{"compound": "orthorhombic PbZrO₃", "system": "Bi_Pb defect, 4h lattice site, first shell of 8 O atoms, mean neighbour separation 2.73 Å", "method": "DFT (r2SCAN)", "number of unpaired electrons per defect of charge +3": 0.0, "number of unpaired electrons per defect of charge +1": 0.0, "number of unpaired electrons per defect of charge -5": 0.0}
{"compound": "five-coordinate site of ScF₃(100)", "system": "reaction Sc(NH2)* + F* + NH3(g) → Sc(NH2)2* + HF(g) at a top Sc atom (originally bonded to 5 F), surface area of 1.62 nm² per cell", "method": "HSE06-D3(BJ)//r²SCAN+rVV10", "remark": "not checked against measurements; includes a rearrangement of the surface", "reaction energy ΔE for taking up the ligand [eV]": 1.17}
{"compound": "perovskite-phase KNbO₃", "system": "(110) film, -2% biaxial strain, Amm2, pseudocubic a ≤ b, single domain at 0 K, fixed strain", "method": "r²SCAN+rVV10 with PBEsol's Born charges and ε∞", "remark": "this method missed its lab check; the cell is polar, so this may be a frozen ferroelectric's response", "smallest principal static dielectric constant ε_s,min": 26.7, "intermediate principal static relative permittivity": 34.1, "largest principal component of the total (electronic + ionic) static dielectric tensor": 191}
{"compound": "sapphire (Al₂O₃)", "system": "Si_Al-Oᵢ pair, charge -3, C1 symmetry, local vibrational mode: the only one found about its light atoms, mostly of atoms other than the defect's Si and O", "method": "DFT (r2SCAN)", "remark": "its lab check passed, but had no case like this; may depend on the cell's size and k-points", "harmonic wavenumber shift Δν on substituting ¹⁸O for ¹⁶O at the defect's oxygen site [cm^-1]": -3.7, "Δω_harm (¹⁶O → ¹⁸O at an O site 1.78 Å from the defect Si) [cm^-1]": -25.2}
{"compound": "SrTiO₃(001) (tetragonal, SrO-terminated), bare before adsorption of 7.4 HF per nm²", "system": "reaction HF(g) → HF(surface, split or whole), surface area of 1.21 nm² per cell", "method": "HSE06//r²SCAN+rVV10", "remark": "not checked against measurements; a rebuilt layer, which a real surface needn't reach", "average ΔE of reaction over the coverage range from zero to the present coverage [eV]": -1.71, "coverage-averaged reaction energy, 5.0 nm⁻² → this coverage [eV]": -1.42}
{"compound": "non-crystalline HfO₂ carrying 6.7 OH per nm² of surface", "system": "surface O atom (bonded to H and Hf, and to Zr of the adsorbate; 1.5 Å below the adsorbate-free surface's top heavy atom) beside the adsorbed product of the step O-H* + ZrCl4 → O-ZrCl3* + HCl, adsorbate coverage of 0.84 per nm²", "method": "HSE06 ΔSCF on r²SCAN+rVV10 geometries", "remark": "its lab check passed, but had no case like this; one small patch, and a learned potential made the glass; the product may have lower forms", "O 1s binding energy (referenced to the vacuum level of the adsorbate-free surface, calibrated to one measured line) [eV]": 536.56, "ΔBE(O 1s) vs. the substrate peak [eV]": 2.21}
{"compound": "BiSbTe₃", "space_group": "P2/m, no. 10", "system": "La_Sb defect, ordered alloy, under the most favorable growth conditions for the defect, Δμ_La = -4.46 eV and Δμ_Sb = 0 eV relative to the elemental phases", "method": "r²SCAN+rVV10 with HSE06 band edges", "remark": "an unsure finite-size correction; not checked against measurements", "defect formation energy ΔH_D,q (q = 0, E_F = E_V) [eV]": 0.71, "energy of defect formation with the Fermi level at the gap centre [eV]": 0.71}
{"compound": "initially adsorbate-free Al(100) slab with F added at an areal density of 0.8 nm⁻²", "system": "recoil ejection of Al from the surface, kick along the outward normal to Al, 8 Al-Al and 1 Al-F bonds to the surface, 1.16 Å below the highest atom, 1.27 nm² cell at 0 K", "method": "r²SCAN molecular dynamics", "remark": "this method missed its lab check on differences between elements' cohesive energies; it probably has to squeeze past another atom; from the kinematics of one elastic head-on hit from behind, so not a sputtering threshold", "binary-collision lower limit on the He ion energy needed for the threshold recoil [eV]": 10.9, "binary-collision lower limit on the Ne ion energy needed for the threshold recoil [eV]": 5.00, "binary-collision lower limit on the Ar ion energy needed for the threshold recoil [eV]": 5.08, "binary-collision lower limit on the Kr ion energy needed for the threshold recoil [eV]": 6.64, "binary-collision lower limit on the Xe ion energy needed for the threshold recoil [eV]": 8.65, "minimum electron kinetic energy needed to reach the recoil threshold [keV]": 57.0}
{"compound": "diffusion of the pair of substitutional Mg and a vacancy on Si sites along the (112)[1-10] symmetric tilt grain boundary in C11b WSi2", "method": "DFT-PBEsol", "remark": "not checked against measurements", "ΔE_m ([1-10]) [eV]": 2.37, "ΔE_m ([11-1]) [eV]": 3.48, "minimum migration barrier over directions, relative to the bulk value [eV]": 1.55, "migration barrier in the easiest direction minus the bulk's, plus the segregation energy [eV]": -0.66}
{"compound": "HfZrO4", "space_group": "Pc", "system": "vacancy of O next to a vacancy of O, on the O site with 2 Hf + 1 Zr neighbours at a mean 2.11 Å and the O site with 2 Hf + 2 Zr neighbours at a mean 2.19 Å, net spin 1 μB at charge +3 and 0 μB at charge +2, in a metastable form at charge +3", "method": "hybrid DFT (HSE06)", "remark": "one charge is never the lowest (negative U); the pair isn't bound at some charges; from an extrapolated curve; such barriers missed their lab check, and real ones can be far lower", "classical electron capture barrier at charge +3 from the configuration coordinate diagram [eV]": 0.38}
{"compound": "bare Ru(0001) slab", "system": "N atom (bonded to 2 C and Ta, and to Ru of the surface; one of 2 alike) of intact adsorbed Ta(NtBu)(NEt2)3, adsorbate coverage of 0.63 per nm²", "method": "PBEsol ΔSCF on r²SCAN+rVV10 geometries", "remark": "its lab check passed, but had no case like this", "N 1s core-level binding energy relative to E_F (calibrated against one experimental peak) [eV]": 398.23}
{"compound": "amorphous HfO2 on amorphous In2O3", "system": "O vacancy with 2 N in place of 2 O beside it (charge +6; 1.3 Å into the amorphous In2O3 from the interface; nearest its centre are O at 2.1 Å, In at 2.3 Å and O at 2.4 Å) in a stack", "method": "PBEsol on HSE06 geometries", "remark": "atoms' shifts narrowly missed their lab check; one small model of the interface; includes a wider rearrangement of the stack; an unsure alignment; atoms move off their sites", "initial-state Hf 4f binding energy shift due to the defect, for a single atom 4.5 Å from the defect centre [eV]": 0.30, "initial-state O 1s binding energy shift due to the defect, for a single atom 4.5 Å from the defect centre [eV]": 0.52, "initial-state O 1s binding energy shift due to the defect, for a single atom 4.7 Å from the defect centre [eV]": 4.40, "initial-state O 1s binding energy shift due to the defect, for a single atom 5.2 Å from the defect centre [eV]": 0.17, "initial-state O 1s binding energy shift due to the defect, for a single atom 5.6 Å from the defect centre [eV]": 0.38, "initial-state In 3d binding energy shift due to the defect, for a single atom 5.6 Å from the defect centre [eV]": 1.17}